DFT results

monoclinic GaAl$_{2}$P$_{3}$O$_{12}$ (space group C2) by HSE06@PBE => computed band gap 6.88 eV
trigonal In$_{2}$AsP (space group P3m1) by HSE06 hybrid DFT => computed band gap 0.65 eV